Calculated properties

crystal & space group & theory & result \\
\hline
Cu1 Ir1 La2 O6 & #12 & r2SCAN+U & formation energy per atom -2.37 eV atom⁻¹ \\
B2 Hf4 In1 Sn1 & #187 & r2SCAN meta-GGA & Hf 5d partial density of states at the Fermi level per eV per Hf atom 0.55; In 5s partial density of states at the Fermi level per eV per In atom 0.038; In 5p partial density of states at the Fermi level per eV per In atom 0.35; Sn 5s partial density of states at the Fermi level per eV per Sn atom 0.020; Sn 5p partial density of states at the Fermi level per eV per Sn atom 0.17; B 2p partial density of states at the Fermi level per eV per B atom 0.097 \\